Calculated properties

The S<sub>O</sub>–S<sub>O</sub> pair in quartz (SiO<sub>2</sub>) [No. 154] (lowest formation energy configuration for each q) was studied in DD-r2SCAN (remark: depends on the cell's size; not checked against measurements), where its pressure coefficient of the transition level's height above the valence band (+2/+1) equals 78 meV/GPa and its pressure coefficient of the transition level's depth below the conduction band (+2/+1) equals 51 meV/GPa.

The Mg<sub>Al</sub>–Va<sub>Al</sub> pair in rhombohedral LaAlO<sub>3</sub> (lowest formation energy configuration for each q) was studied in DD-r2SCAN (remark: rough, as the host's stress is far from linear; the pair may not be bound; not checked against measurements), where its pressure coefficient of the transition level's height above the valence band (-2/-4) equals 14 meV/GPa and its pressure coefficient of the transition level's depth below the conduction band (-2/-4) equals -23 meV/GPa.